Computed values

Ni3PtSi4 (Pm) (+4.5% shear strain between [100] and [010]) was studied in DFT (PBE), where its avg. NN distance r$_{NN}$ equals 2.311 Å, its smallest first-neighbour distance of silicon equals 2.260 Å and its longest Si–neighbour distance in the first coordination sphere equals 2.824 Å.
Within DFT (LDA), MoReS2Se2 (P3m1) is found to have an enthalpy of formation of -0.61 eV atom⁻¹.